Simulation summary

α-aluminum oxide(0001) surface, 4.4 Å film
functional: DFT-PBE
surface energy γ: 1.66 J m⁻²
experiment: Al2O3 (R-3c): mean surface energy = 1 J/m² (from equilibrium with liquid nickel, sessile drop)